| Compound | Case | Method | Remark | Valence band maximum of the slab's upper half relative to vacuum [eV] | Local LUMO energy in the slab's upper half (vacuum level as zero) [eV] |
|---|---|---|---|---|---|
| initially bare amorphous HfO2, after adsorbing 10.0 HF per nm² | 1.20 nm² cell | r²SCAN+rVV10 | a rebuilt layer, which a real surface needn't reach; one patch of a glass that a learned potential made | -7.03 | -2.65 |
| initially bare AlN(10-10), after adsorbing 4.3 HF per nm² | 0.93 nm² cell | r²SCAN+rVV10 | - | -7.47 | -3.17 |
| initially bare amorphous Al2O3, after replacing 9.9 O per nm² by 2 F each | 1.11 nm² cell | r²SCAN+rVV10 | a rebuilt layer, which a real surface needn't reach; one patch of a glass that a learned potential made; the slab may be too thin | -9.13 | -4.01 |
| (0001) surface of β-Si3N4 bearing 6.0 NH2 and 6.0 NH per nm², after 2.0 NH2 per nm² were replaced by F | surface area of 1.50 nm² per cell | r²SCAN+rVV10 | - | -4.89 | -0.53 |